Relaxed structures from a DFT study of interstitial Mn in ScAl7N8 (Cm)

They can include metastable forms and reference structures, such as a clean host or a free molecule. Learned potentials proposed many of the starting structures, and made any amorphous part.

A periodic cell (Al28MnN32Sc4, charge +2, atomic moments summing to 2.8 μB), relaxed in r2SCAN with forces of up to 0.21 eV/Å left:
65
Lattice="-5.0116 6.3218 5.4805 5.0116 6.3218 -5.4805 -5.0257 6.3218 -5.484" pbc="T T T"
Al 0.094 11.113 -8.19
N -0.68 9.47 -7.474
Al -2.438 12.635 -7.296
N -0.534 12.635 -7.303
Al -2.707 9.448 -7.137
Al -4.887 15.796 -5.556
Sc -4.991 6.336 -5.492
N -2.921 6.31 -5.464
Al -0.031 6.341 -5.464
N 1.916 6.408 -5.513
Sc -0.011 9.466 -5.51
N 2.061 9.467 -5.489
Sc -5.005 12.62 -5.478
N -2.933 12.619 -5.467
Al -0.024 12.592 -5.463
N -2.998 15.786 -5.472
Al -5.041 9.469 -5.405
N -3.091 9.463 -5.357
N -0.598 7.823 -4.488
Al -2.471 7.869 -4.482
Al 2.541 7.929 -4.53
N -5.619 7.968 -4.475
N -5.618 10.973 -4.478
Al -2.475 11.06 -4.485
N -0.6 11.111 -4.491
Al -2.437 14.191 -4.545
N -5.635 14.299 -4.493
N -5.606 17.312 -4.508
Mn -6.624 15.818 -3.708
N -3.046 4.703 -2.733
Al 0.02 4.741 -2.722
N 1.956 4.715 -2.72
Al -4.983 7.909 -2.721
N -3.074 7.895 -2.676
Al 0.042 7.867 -2.74
N 1.945 7.865 -2.721
Al -4.985 11.024 -2.722
N -3.078 11.031 -2.677
Al 0.038 11.061 -2.742
Al -4.931 14.156 -2.709
N -3.054 14.229 -2.739
N -0.608 6.305 -1.928
Al -7.503 9.462 -1.858
N -5.628 9.467 -1.928
Al -2.498 12.64 -1.852
N -0.624 12.619 -1.933
Al -2.416 3.142 -1.819
N -0.49 3.141 -1.803
Al -2.487 6.291 -1.846
Al -2.404 9.463 -1.81
N -0.503 9.464 -1.833
Al -7.451 12.605 -1.815
N -5.547 12.622 -1.827
N -3.086 6.211 -0.025
Sc -5.003 9.466 -0.003
N -2.883 9.466 0.087
Al -2.623 7.707 0.887
Al -7.448 11.06 0.939
Al -2.619 11.235 0.863
Al -2.471 4.682 0.952
N -5.561 7.787 0.983
N -5.558 11.143 0.987
N -3.07 4.734 2.76
Al -5.003 7.857 2.758
N -3.083 7.862 2.777

A periodic cell (Al28MnN32Sc4, charge +4, atomic moments summing to 2.8 μB), relaxed in r2SCAN with forces of up to 0.16 eV/Å left:
65
Lattice="-5.0116 6.3218 5.4805 5.0116 6.3218 -5.4805 -5.0257 6.3218 -5.484" pbc="T T T"
Al 0.085 11.068 -8.18
N -0.725 9.42 -7.524
Al -2.457 12.636 -7.303
N -0.56 12.596 -7.337
Al -2.722 9.487 -7.1
Al -4.777 15.788 -5.563
Al -0.004 6.361 -5.451
N 1.945 6.39 -5.5
Sc -0.026 9.441 -5.497
N 2.05 9.458 -5.485
Al -0.086 12.48 -5.52
N -2.918 12.622 -5.452
N -2.873 15.79 -5.472
Al -5.038 9.464 -5.384
Sc -5.04 12.659 -5.446
Sc -5.035 18.893 -5.432
N -3.096 9.459 -5.337
N -0.609 7.821 -4.476
N -5.605 7.933 -4.49
Al -2.489 7.862 -4.471
Al 2.549 7.924 -4.528
N -5.609 10.987 -4.485
Al -2.497 11.042 -4.456
N -0.626 11.069 -4.472
Al -2.375 14.169 -4.537
N -5.717 17.121 -4.451
N -5.459 14.416 -4.421
N -3.06 4.693 -2.739
Al 0.02 4.746 -2.696
N 1.967 4.679 -2.729
Al -4.971 7.887 -2.73
N -3.069 7.883 -2.657
Al 0.041 7.862 -2.729
N 1.941 7.859 -2.725
Al -4.966 11.024 -2.732
Al 0.054 11.048 -2.735
Al -4.815 14.122 -2.656
N -2.953 14.213 -2.725
N -3.06 11.015 -2.639
N -5.625 9.457 -1.982
N -0.599 6.3 -1.894
Al -7.492 9.463 -1.905
N -0.575 12.61 -1.891
Al -2.397 3.155 -1.798
N -0.479 3.155 -1.782
Al -2.491 6.285 -1.828
Al -2.395 9.436 -1.783
N -0.483 9.459 -1.793
Al -7.429 12.607 -1.819
N -5.52 12.621 -1.813
Al -2.458 12.609 -1.824
Sc -5.143 9.542 -0.053
N -3.131 6.175 -0.042
N -7.974 12.631 0.007
N -2.947 9.425 0.149
Al -2.47 4.69 0.946
Al -3.316 7.704 0.883
Al -2.696 11.208 0.895
N -5.365 7.756 0.98
Al -7.423 11.096 0.955
N -5.539 11.188 1.014
Mn -1.615 9.276 1.741
N -3.02 7.936 2.738
N -3.062 4.75 2.753
Al -5.035 7.876 2.851

A periodic cell (Al28MnN32Sc4, charge +4, atomic moments summing to 2.8 μB), relaxed in r2SCAN with forces of up to 0.21 eV/Å left:
65
Lattice="-5.0116 6.3218 5.4805 5.0116 6.3218 -5.4805 -5.0257 6.3218 -5.484" pbc="T T T"
Al 0.041 11.054 -8.18
N -0.619 9.487 -7.419
Al -2.496 9.486 -7.341
Al -2.42 12.643 -7.291
N -0.517 12.661 -7.297
Al -3.273 15.808 -7.12
N -2.956 6.313 -5.467
Al -4.891 9.487 -5.531
N -2.998 9.489 -5.461
Sc -0.014 9.487 -5.5
N -2.957 12.661 -5.471
Sc -5.025 6.358 -5.44
N 2.116 9.486 -5.351
Sc -5.023 12.619 -5.438
Al -5.081 15.808 -5.288
N -3.128 15.809 -5.324
Al 2.337 7.73 -4.646
Al -2.413 7.883 -4.565
Al -2.415 11.094 -4.563
N -0.525 7.792 -4.516
N -0.527 11.182 -4.514
Al -2.481 14.22 -4.481
N -5.621 14.267 -4.454
N -5.62 17.35 -4.454
N -5.701 8.095 -4.401
N -5.701 10.882 -4.402
Mn -6.652 9.488 -3.498
Al -0.01 7.832 -2.757
N 1.99 7.964 -2.761
Al -0.009 11.142 -2.756
N -3.063 4.735 -2.66
Al 0.056 4.75 -2.731
N 1.951 4.775 -2.715
Al -4.834 7.831 -2.675
N -2.973 7.924 -2.744
Al -4.833 11.147 -2.677
N -2.973 11.051 -2.742
Al -4.971 14.242 -2.7
N -3.063 14.242 -2.661
N -5.554 9.489 -2.049
N -0.575 6.314 -1.896
N -0.577 12.661 -1.898
Al -2.399 3.166 -1.807
N -0.5 3.166 -1.799
Al -2.46 6.328 -1.848
Al -2.373 9.487 -1.808
N -0.338 9.487 -1.785
N -5.531 12.636 -1.816
Al -2.461 12.65 -1.849
Al -7.434 12.654 -1.808
Al -5.022 6.385 0.015
N -3.07 6.431 -0.039
Sc -5.043 9.487 -0.023
N -2.926 9.488 -0.015
N -3.07 12.54 -0.04
Al -5.021 12.588 0.015
Al -2.673 4.919 0.835
N -5.611 7.849 1.002
Al -2.472 7.945 0.96
Al -2.472 11.03 0.962
Al -7.492 11.075 1.001
N -5.611 11.125 1.003
N -3.021 4.689 2.721
Al -4.957 7.903 2.749
N -3.061 7.877 2.763

A periodic cell (Al28MnN32Sc4, atomic moments summing to 1 μB), relaxed in r2SCAN with forces of up to 0.23 eV/Å left:
65
Lattice="-5.0116 6.3218 5.4805 5.0116 6.3218 -5.4805 -5.0257 6.3218 -5.484" pbc="T T T"
Al 0.024 11.042 -8.201
N -0.675 9.501 -7.423
Al -2.596 9.551 -7.382
N -0.532 12.636 -7.293
Al -2.441 12.652 -7.305
Al -2.518 15.798 -7.328
Mn -1.382 7.867 -6.335
N 2.004 6.334 -5.475
N -2.876 6.386 -5.525
Al -5.003 9.473 -5.475
N -3.048 9.486 -5.468
Sc 0.109 9.491 -5.456
N 2.179 9.466 -5.501
Sc -5.018 12.648 -5.459
N -2.953 12.655 -5.49
N -3.026 15.833 -5.471
Al 0.081 6.376 -5.448
Al -4.978 15.823 -5.437
Al -2.457 11.08 -4.552
Al -2.462 14.222 -4.558
Al 2.592 7.906 -4.538
N -5.559 7.973 -4.488
N -5.583 10.952 -4.508
N -0.598 11.175 -4.496
N -5.591 14.337 -4.489
N -5.588 17.318 -4.487
Al -2.538 7.942 -4.38
N -0.638 7.866 -4.372
Al -4.97 11.016 -2.755
N -3.065 4.737 -2.731
Al 0.023 4.794 -2.745
N 1.921 4.804 -2.749
Al -5.011 7.908 -2.705
Al 0.039 7.901 -2.685
N 1.955 7.888 -2.725
N -3.059 11.043 -2.727
Al -0.008 11.068 -2.747
Al -4.942 14.244 -2.734
N -3.048 14.242 -2.743
N -3.118 7.923 -2.629
Al -7.525 12.551 -1.958
N -0.489 3.17 -1.855
N -0.626 6.328 -1.907
N -5.656 9.476 -1.942
N -5.576 12.568 -1.934
Al -2.495 12.648 -1.851
N -0.609 12.65 -1.937
Al -2.403 3.16 -1.847
Al -2.505 6.316 -1.812
Al -2.429 9.5 -1.79
N -0.521 9.5 -1.785
Al -4.983 6.324 0.033
N -3.019 6.312 0.029
Sc -5.014 9.512 -0.007
N -2.939 9.508 0.016
Sc -9.98 12.646 -0.016
Al -2.427 4.711 0.922
Al -2.448 7.93 0.929
Al -7.443 11.106 0.931
Al -2.444 11.075 0.937
N -5.6 7.828 0.96
N -5.575 11.197 0.976
N -3.117 4.692 2.702
Al -4.991 7.886 2.715
N -3.097 7.885 2.706

A periodic cell (Al28MnN32Sc4, atomic moments summing to 2.7 μB), relaxed in r2SCAN with forces of up to 0.19 eV/Å left:
65
Lattice="-5.0116 6.3218 5.4805 5.0116 6.3218 -5.4805 -5.0257 6.3218 -5.484" pbc="T T T"
Al 0.035 11.052 -8.203
N -0.627 9.506 -7.422
Al -2.591 9.531 -7.345
N -0.53 12.644 -7.299
Al -2.439 12.651 -7.303
Al -2.517 15.797 -7.33
Mn -1.264 7.862 -6.379
Sc -5.017 6.327 -5.486
N 2.018 6.325 -5.46
N -2.943 6.356 -5.503
Al -5.023 9.479 -5.463
N 2.172 9.474 -5.495
Sc -5.019 12.642 -5.474
N -2.955 12.661 -5.49
Al -4.975 15.826 -5.457
N -3.026 15.828 -5.474
Al 0.109 6.317 -5.404
N -3.09 9.511 -5.446
Sc 0.108 9.55 -5.423
Al -2.452 14.224 -4.565
Al 2.582 7.915 -4.527
N -5.579 7.983 -4.479
N -5.595 10.965 -4.504
Al -2.474 11.089 -4.545
N -0.614 11.205 -4.481
N -5.601 14.338 -4.526
N -5.588 17.302 -4.485
Al -2.527 7.936 -4.422
N -0.607 7.852 -4.395
Al -4.964 11.008 -2.759
N -3.046 14.243 -2.753
Al -4.926 14.25 -2.815
N -3.063 4.738 -2.728
Al 0.024 4.777 -2.731
N 1.93 4.787 -2.737
Al -5.001 7.911 -2.714
N -3.104 7.923 -2.653
Al 0.038 7.898 -2.693
N 1.95 7.887 -2.719
N -3.059 11.043 -2.723
Al -0.009 11.083 -2.739
N -0.625 6.324 -1.916
N -5.654 9.473 -1.946
Al -7.536 12.562 -1.925
N -5.526 12.561 -1.923
Al -2.505 12.646 -1.851
N -0.621 12.657 -1.939
Al -2.414 3.164 -1.844
N -0.501 3.165 -1.845
Al -2.505 6.319 -1.821
Al -2.428 9.496 -1.801
N -0.52 9.502 -1.8
Al -4.986 6.334 0.027
N -3.027 6.314 0.022
Sc -5.015 9.51 -0.014
N -2.942 9.502 0.009
Al -2.431 4.724 0.93
Al -2.46 7.925 0.929
Al -7.466 11.105 0.934
Al -2.435 11.054 0.949
N -5.595 7.834 0.96
N -5.588 11.174 0.995
N -3.114 4.702 2.712
Al -4.996 7.889 2.72
N -3.102 7.884 2.708

A periodic cell (Al28MnN32Sc4, charge -1, atomic moments summing to 2 μB), relaxed in r2SCAN with forces of up to 0.35 eV/Å left:
65
Lattice="-5.0116 6.3218 5.4805 5.0116 6.3218 -5.4805 -5.0257 6.3218 -5.484" pbc="T T T"
Al 0.094 11.041 -8.089
N -0.639 9.479 -7.345
N -0.53 12.645 -7.282
Al -2.435 12.656 -7.283
Al -2.533 15.813 -7.336
Al -2.52 9.432 -7.183
N 1.79 6.832 -5.779
N -3.091 6.33 -5.477
Al -0.096 6.323 -5.478
N 2.101 9.589 -5.456
N -2.907 12.68 -5.464
Al -4.969 15.755 -5.456
N -3.055 15.826 -5.509
Sc 0.039 9.438 -5.429
Al -5.013 9.489 -5.406
N -3.072 9.467 -5.389
Sc -4.974 12.625 -5.429
Al 2.534 7.991 -4.554
Al -2.411 14.294 -4.609
N -0.676 7.807 -4.451
Al -2.543 7.859 -4.51
N -5.624 7.981 -4.476
Al -2.45 11.084 -4.548
N -0.575 11.157 -4.52
N -5.59 14.287 -4.48
N -5.579 10.98 -4.422
N -5.426 17.187 -4.36
N -3.036 11.094 -2.757
Al 0.03 11.1 -2.758
N -3.075 14.38 -2.849
Al 0.003 4.782 -2.699
Al -5.013 7.92 -2.706
N -3.106 7.902 -2.698
Al 0.027 7.871 -2.731
N 1.927 7.876 -2.74
Al -4.994 14.259 -2.719
N -3.062 4.764 -2.646
Al -4.973 11.06 -2.612
N 1.93 4.701 -2.521
Al -2.42 12.847 -2.055
N -0.566 12.707 -2.011
N -0.609 6.35 -1.87
Al -2.386 9.427 -1.864
N -5.688 9.459 -1.938
N -5.663 12.7 -1.858
Al -2.421 3.205 -1.8
N -0.518 3.175 -1.783
Al -2.491 6.341 -1.792
N -0.491 9.492 -1.839
Al -7.541 12.655 -1.813
Mn -3.113 11.336 -0.514
N -3.031 6.325 0.046
Al -4.979 6.365 0.046
N -2.801 9.392 0.003
Sc -4.971 9.69 -0.009
Sc -0.182 12.585 0.012
Al -2.431 4.775 0.983
N -5.548 7.892 0.959
Al -2.437 7.865 0.962
Al -7.603 11.093 0.973
N -5.765 11.225 1.094
Al -2.237 10.731 1.337
Al -4.948 7.959 2.718
N -3.094 4.763 2.759
N -3.066 7.928 2.769

A periodic cell (Al28MnN32Sc4, charge -1, atomic moments summing to 3.2 μB), relaxed in r2SCAN with forces of up to 0.45 eV/Å left:
65
Lattice="-5.0116 6.3218 5.4805 5.0116 6.3218 -5.4805 -5.0257 6.3218 -5.484" pbc="T T T"
Al 0.14 11.03 -8.045
N -0.639 9.474 -7.33
Al -2.435 12.649 -7.294
N -0.525 12.643 -7.281
Al -2.525 9.44 -7.19
N 1.649 6.92 -5.838
N -3.077 6.326 -5.477
Al -0.176 6.346 -5.493
N 2.128 9.593 -5.456
N -2.911 12.663 -5.467
Al -4.895 15.735 -5.453
N -2.984 15.803 -5.529
Sc 0.067 9.395 -5.426
Al -5.027 9.478 -5.413
N -3.09 9.473 -5.392
Sc -4.98 12.629 -5.428
Al 2.529 7.957 -4.576
Al -2.407 14.261 -4.606
Al -2.569 7.866 -4.505
N -5.623 7.959 -4.489
Al -2.446 11.07 -4.547
N -0.57 11.13 -4.525
N -5.606 14.301 -4.488
N -0.715 7.811 -4.428
N -5.578 10.979 -4.438
N -5.278 17.13 -4.322
N -3.076 14.39 -2.863
N 1.928 7.873 -2.753
Al 0.018 11.099 -2.757
Al 0.024 4.779 -2.708
Al -5.006 7.913 -2.72
N -3.101 7.921 -2.674
Al 0.025 7.868 -2.731
N -3.032 11.109 -2.724
Al -4.999 14.26 -2.716
N 1.958 4.703 -2.569
N -3.027 4.776 -2.614
Al -4.987 11.077 -2.642
N -5.675 9.468 -1.968
N -0.573 12.715 -2.022
Al -2.427 12.871 -2.026
N -0.59 6.344 -1.869
Al -7.535 9.49 -1.893
N -5.693 12.688 -1.887
Al -2.402 3.209 -1.798
N -0.504 3.174 -1.794
Al -2.47 6.354 -1.783
Al -2.374 9.455 -1.84
N -0.481 9.487 -1.812
Al -7.562 12.654 -1.818
Mn -3.163 11.373 -0.448
Al -4.97 6.342 0.048
N -3.024 6.346 0.05
N -2.891 9.466 0.042
Sc -5.093 9.636 -0.004
Sc -0.218 12.54 0.002
Al -2.43 4.781 0.98
N -5.55 7.852 0.966
Al -2.459 7.902 0.967
Al -7.628 11.096 0.99
N -5.767 11.214 1.096
Al -2.088 10.787 1.324
Al -4.941 7.956 2.72
N -3.108 4.761 2.751
N -3.067 7.932 2.769

A periodic cell (Al28MnN32Sc4, charge -3), relaxed in r2SCAN with forces of up to 0.13 eV/Å left:
65
Lattice="-5.0116 6.3218 5.4805 5.0116 6.3218 -5.4805 -5.0257 6.3218 -5.484" pbc="T T T"
Al 0.05 11.095 -8.331
Al -2.275 9.444 -7.557
N -0.446 9.476 -7.643
Al -2.447 12.643 -7.305
N -0.537 12.583 -7.277
Al -2.554 15.81 -7.258
Mn -4.194 9.706 -6.338
N -2.329 9.456 -5.667
Sc -0.205 9.491 -5.554
Al -0.016 6.345 -5.465
N -2.909 6.361 -5.481
Sc -4.99 6.685 -5.487
N 2.11 9.472 -5.477
Sc -4.938 12.17 -5.539
Al -0.049 12.627 -5.453
N -2.855 12.662 -5.492
Al -5.013 15.793 -5.453
N -3.055 15.82 -5.421
Al -2.439 7.946 -4.59
Al -2.518 11.017 -4.625
N -5.555 14.202 -4.619
Al -2.477 14.2 -4.554
N -5.561 17.397 -4.614
N -0.473 7.806 -4.427
Al 2.229 7.833 -4.432
N -0.512 11.166 -4.422
N -6.02 7.811 -4.135
N -6.02 11.105 -4.135
Al -4.957 14.181 -2.867
N -3.094 4.768 -2.758
Al -0.012 4.816 -2.75
N 1.981 4.769 -2.79
N -3.125 7.932 -2.757
N -3.088 14.203 -2.759
N -3.112 11.052 -2.734
Al -5.04 7.897 -2.619
Al -0.053 7.896 -2.625
N 1.807 7.903 -2.579
Al -5.031 11.06 -2.634
Al -0.061 11.092 -2.636
N -0.642 3.169 -2.239
Al -2.469 3.162 -1.9
N -0.711 6.342 -1.929
N -0.678 12.677 -1.904
Al -2.549 6.327 -1.846
N -5.65 9.478 -1.808
Al -2.494 9.49 -1.832
N -0.612 9.496 -1.795
Al -7.46 12.645 -1.827
N -5.552 12.697 -1.794
Al -2.536 12.652 -1.85
N -3.144 6.337 -0.028
N -2.932 9.479 0.003
N -3.121 12.618 -0.024
Sc -5.007 9.495 0.127
Al -0.721 3.13 0.554
Al -2.393 7.848 0.855
Al -7.497 11.113 0.928
Al -2.409 11.092 0.879
Al -2.767 4.803 1.039
N -5.614 7.778 0.963
N -5.629 11.221 0.951
N -3.022 7.842 2.662
Al -4.981 7.865 2.719
N -3.212 4.751 2.903

A periodic cell (Al28MnN32Sc4, charge -3, atomic moments summing to 2.1 μB), relaxed in r2SCAN with forces of up to 0.22 eV/Å left:
65
Lattice="-5.0116 6.3218 5.4805 5.0116 6.3218 -5.4805 -5.0257 6.3218 -5.484" pbc="T T T"
Al 0.051 11.097 -8.332
Al -2.294 9.416 -7.565
N -0.455 9.487 -7.63
Al -2.449 12.635 -7.308
N -0.544 12.607 -7.314
Al -2.56 15.806 -7.267
Mn -4.235 9.58 -6.287
N -2.323 9.41 -5.661
Al -0.007 6.318 -5.455
Sc -4.971 6.669 -5.498
Sc -0.209 9.48 -5.544
N 2.096 9.503 -5.456
Sc -4.969 12.267 -5.477
Al -0.084 12.644 -5.476
N -2.846 12.652 -5.489
Al -4.996 15.808 -5.46
N -3.042 15.804 -5.426
Al -2.417 7.895 -4.596
Al -2.591 10.98 -4.613
N -5.539 14.236 -4.613
N -5.55 17.402 -4.615
Al -2.467 14.195 -4.546
N -0.469 7.781 -4.421
Al 2.239 7.841 -4.441
N -0.504 11.169 -4.438
N -6.003 7.88 -4.204
N -6.139 11.272 -4.103
Al -4.955 14.193 -2.85
N -3.085 4.755 -2.762
N 1.991 4.77 -2.807
N -3.111 7.921 -2.77
Al 0.015 4.798 -2.742
Al -5.032 7.918 -2.671
Al -5.007 11.072 -2.689
N -3.077 11.059 -2.7
N -3.084 14.211 -2.75
Al -0.044 7.877 -2.625
N 1.817 7.891 -2.588
Al -0.089 11.084 -2.636
N -0.631 3.14 -2.146
Al -2.478 3.162 -1.877
Al -2.549 6.319 -1.854
N -0.697 6.315 -1.909
N -5.656 9.494 -1.859
N -0.669 12.681 -1.906
Al -2.485 9.481 -1.834
N -0.608 9.474 -1.797
Al -7.431 12.611 -1.85
N -5.521 12.691 -1.785
Al -2.524 12.659 -1.837
N -3.181 6.365 -0.066
N -2.919 9.477 -0.001
N -7.887 12.639 -0.014
N -3.114 12.623 -0.015
Sc -4.993 9.482 0.073
Al -0.807 3.286 0.644
Al -2.382 7.84 0.833
Al -7.482 11.086 0.924
Al -2.401 11.092 0.869
N -5.606 7.799 0.97
N -5.609 11.175 0.971
Al -2.875 4.857 1.051
N -2.972 7.797 2.619
Al -4.93 7.86 2.72
N -3.252 4.734 2.924

A periodic cell (Al28MnN32Sc4, charge -1, atomic moments summing to 2.2 μB), relaxed in r2SCAN with forces of up to 0.11 eV/Å left:
65
Lattice="-5.0116 6.3218 5.4805 5.0116 6.3218 -5.4805 -5.0257 6.3218 -5.484" pbc="T T T"
Al 0.047 11.108 -8.305
Al -2.253 9.472 -7.565
N -0.432 9.481 -7.581
Al 2.439 9.487 -7.38
Al -2.448 12.637 -7.298
N -0.543 12.619 -7.283
Al -2.552 15.805 -7.275
Mn -4.128 9.531 -6.34
N -2.386 9.494 -5.559
N -2.887 6.328 -5.477
Sc -4.985 6.58 -5.484
Sc -0.168 9.49 -5.52
N 2.084 9.479 -5.46
Sc -4.982 12.383 -5.496
N -2.883 12.654 -5.473
Al -5.007 15.806 -5.462
N -3.06 15.809 -5.438
Al -2.405 7.892 -4.57
Al -2.398 11.094 -4.565
N -5.569 14.239 -4.586
N -5.571 17.372 -4.584
Al -2.479 14.218 -4.547
N -0.472 7.781 -4.44
Al 2.228 7.796 -4.434
N -0.471 11.196 -4.433
N -5.966 11.078 -4.261
N -5.987 7.859 -4.246
N -3.095 4.768 -2.758
N 1.987 4.773 -2.799
N -3.126 7.927 -2.778
N -3.122 11.048 -2.774
Al -4.959 14.179 -2.829
N -3.09 14.204 -2.755
Al 0.01 4.803 -2.731
Al -5.051 7.91 -2.682
Al -5.047 11.055 -2.687
Al -0.037 7.89 -2.64
N 1.825 7.886 -2.591
Al -0.03 11.087 -2.638
N -0.679 3.172 -1.946
Al -2.554 6.332 -1.853
N -0.692 6.327 -1.91
N -5.663 9.483 -1.873
Al -2.49 9.487 -1.852
Al -2.548 12.641 -1.85
N -0.681 12.655 -1.901
N -0.601 9.489 -1.81
Al -7.459 12.65 -1.822
N -5.555 12.668 -1.811
Al -5.034 6.355 0.026
N -3.126 6.364 -0.031
Sc -5.001 9.488 0.048
N -2.93 9.483 -0.016
Al -5.039 12.618 0.017
N -3.132 12.599 -0.032
Al -0.922 3.14 0.35
Al -2.419 7.881 0.864
Al -7.496 11.08 0.93
Al -2.423 11.084 0.867
Al -2.765 4.842 1.041
N -5.614 7.825 1.001
N -5.621 11.153 0.995
N -3.019 7.864 2.675
Al -4.989 7.862 2.758
N -3.177 4.759 2.884

A periodic cell (Al28MnN32Sc4, charge -1, atomic moments summing to 3.2 μB), relaxed in r2SCAN with forces of up to 0.17 eV/Å left:
65
Lattice="-5.0116 6.3218 5.4805 5.0116 6.3218 -5.4805 -5.0257 6.3218 -5.484" pbc="T T T"
Al 0.035 11.108 -8.31
Al -2.292 9.482 -7.552
N -0.457 9.485 -7.574
Al 2.401 9.486 -7.381
Al -2.443 12.632 -7.299
N -0.54 12.633 -7.296
Al -2.546 15.807 -7.277
Mn -4.163 9.485 -6.239
N -2.856 6.309 -5.468
Sc -4.972 6.562 -5.507
N -2.39 9.481 -5.53
Sc -0.188 9.485 -5.52
Sc -4.97 12.407 -5.505
N -2.854 12.663 -5.469
Al -4.996 15.807 -5.471
N 2.048 9.487 -5.449
N -3.047 15.807 -5.44
Al -2.372 7.863 -4.559
Al -2.378 11.104 -4.564
N -5.558 14.248 -4.596
N -5.56 17.366 -4.595
Al -2.464 14.225 -4.536
N -0.449 7.763 -4.438
Al 2.217 7.776 -4.44
N -0.451 11.206 -4.44
N -5.968 7.886 -4.302
N -5.979 11.095 -4.295
N -3.107 4.765 -2.757
N 2.016 4.779 -2.826
N -3.126 7.923 -2.79
N -3.127 11.047 -2.791
Al -4.977 14.184 -2.83
N -3.107 14.206 -2.756
Al 0.044 4.782 -2.672
Al -5.053 7.919 -2.71
Al -5.054 11.053 -2.709
Al -0.025 7.882 -2.64
N 1.841 7.883 -2.596
Al -0.028 11.088 -2.642
N -0.719 3.165 -1.854
Al -2.557 6.331 -1.858
N -0.694 6.328 -1.908
N -5.662 9.485 -1.888
Al -2.488 9.485 -1.871
Al -2.557 12.64 -1.859
N -0.696 12.642 -1.91
N -0.593 9.485 -1.824
Al -7.454 12.661 -1.818
N -5.55 12.66 -1.812
Al -5.043 6.38 0.026
N -3.136 6.381 -0.043
Sc -4.992 9.485 0.046
N -2.923 9.485 -0.038
Al -5.039 12.591 0.027
N -3.132 12.591 -0.041
Al -1.046 3.171 0.324
Al -2.407 7.891 0.844
Al -2.409 11.078 0.847
Al -7.477 11.068 0.944
Al -2.803 4.877 1.043
N -5.599 7.843 1.038
N -5.6 11.128 1.036
N -2.991 7.865 2.65
Al -4.964 7.867 2.811
N -3.174 4.766 2.888

A periodic cell (Al28MnN32Sc4, charge -2, atomic moments summing to 1.5 μB), relaxed in r2SCAN with forces of up to 0.18 eV/Å left:
65
Lattice="-5.0116 6.3218 5.4805 5.0116 6.3218 -5.4805 -5.0257 6.3218 -5.484" pbc="T T T"
Al 0.05 11.094 -8.318
Al -2.257 9.43 -7.55
N -0.434 9.476 -7.607
Al 2.496 9.481 -7.378
Al -2.444 12.634 -7.305
N -0.535 12.6 -7.295
Al -2.556 15.806 -7.267
Mn -4.176 9.734 -6.362
N -2.357 9.449 -5.619
N -2.913 6.345 -5.473
Al -0.011 6.314 -5.461
Sc -5.005 6.596 -5.478
Sc -0.189 9.49 -5.531
N 2.11 9.479 -5.466
Sc -4.944 12.26 -5.516
N -2.842 12.663 -5.489
Al -0.054 12.655 -5.459
Al -5.011 15.789 -5.458
N -3.058 15.815 -5.429
Al -2.4 7.907 -4.574
Al -2.48 11.039 -4.595
N -5.56 14.216 -4.601
Al -2.472 14.209 -4.555
N -5.564 17.379 -4.602
N -0.464 7.787 -4.436
Al 2.237 7.817 -4.435
N -0.499 11.184 -4.429
N -5.99 7.849 -4.211
N -6.018 11.114 -4.177
N -3.092 4.763 -2.756
N 1.987 4.76 -2.794
N -3.133 7.932 -2.778
Al -4.956 14.179 -2.849
N -3.086 14.202 -2.759
Al -0.015 4.83 -2.729
Al -5.048 7.907 -2.657
Al -5.039 11.057 -2.66
N -3.114 11.054 -2.74
Al -0.044 7.897 -2.633
N 1.82 7.891 -2.591
Al -0.054 11.091 -2.639
N -0.648 3.147 -2.085
N -0.717 6.356 -1.921
N -0.673 12.676 -1.902
Al -2.558 6.336 -1.849
N -5.661 9.477 -1.841
Al -2.491 9.486 -1.847
N -0.606 9.493 -1.802
Al -7.462 12.64 -1.82
Al -2.537 12.647 -1.849
N -5.553 12.682 -1.794
N -3.151 6.354 -0.033
N -2.926 9.476 -0.011
N -3.115 12.606 -0.022
Sc -4.997 9.495 0.081
Al -0.832 3.165 0.46
Al -2.401 7.858 0.858
Al -7.496 11.094 0.93
Al -2.417 11.074 0.878
Al -2.783 4.833 1.044
N -5.609 7.811 0.979
N -5.624 11.184 0.979
N -3.021 7.843 2.671
Al -4.975 7.862 2.723
N -3.207 4.753 2.901

A periodic cell (Al28MnN32Sc4, charge -2, atomic moments summing to 2.5 μB), relaxed in r2SCAN with forces of up to 0.22 eV/Å left:
65
Lattice="-5.0116 6.3218 5.4805 5.0116 6.3218 -5.4805 -5.0257 6.3218 -5.484" pbc="T T T"
Al 0.036 11.107 -8.321
Al -2.3 9.446 -7.556
N -0.458 9.489 -7.602
Al 2.418 9.49 -7.367
Al -2.434 12.636 -7.311
N -0.537 12.632 -7.307
Al -2.554 15.809 -7.278
Mn -4.144 9.566 -6.217
N -2.343 9.415 -5.577
Sc -4.956 6.61 -5.512
Sc -0.212 9.475 -5.527
N 2.046 9.486 -5.452
Sc -4.928 12.339 -5.485
N -2.806 12.697 -5.485
Al -4.992 15.805 -5.471
Al -0.079 12.698 -5.445
N -3.044 15.811 -5.438
Al -2.365 7.854 -4.57
Al -2.498 11.049 -4.624
N -5.537 14.233 -4.612
N -5.552 17.382 -4.611
Al -2.453 14.235 -4.527
N -0.441 7.749 -4.421
Al 2.217 7.799 -4.445
N -0.486 11.193 -4.444
N -5.979 7.9 -4.282
N -6.067 11.15 -4.247
N -3.103 4.766 -2.761
N 2.017 4.778 -2.83
N -3.121 7.917 -2.791
N -3.125 11.048 -2.775
Al -4.976 14.185 -2.838
N -3.104 14.211 -2.75
Al 0.044 4.777 -2.682
Al -5.05 7.919 -2.706
Al -5.055 11.053 -2.717
Al -0.025 7.874 -2.626
N 1.838 7.885 -2.596
Al -0.06 11.09 -2.646
N -0.715 3.195 -1.851
N -0.687 6.315 -1.89
N -5.663 9.486 -1.882
Al -2.488 9.485 -1.873
Al -2.552 12.643 -1.859
N -0.695 12.655 -1.905
Al -2.555 6.323 -1.849
N -0.601 9.479 -1.817
Al -7.447 12.646 -1.829
N -5.541 12.66 -1.804
N -3.174 6.38 -0.057
Sc -4.98 9.481 0.049
N -2.911 9.48 -0.035
N -7.862 12.625 0.007
Al -5.03 12.593 0.028
N -3.125 12.596 -0.037
Al -0.997 3.211 0.361
Al -2.389 7.862 0.826
Al -2.399 11.081 0.846
Al -7.478 11.067 0.941
Al -2.862 4.871 1.044
N -5.599 11.127 1.029
N -5.588 7.86 1.063
N -2.957 7.829 2.618
Al -4.926 7.898 2.849
N -3.21 4.758 2.905
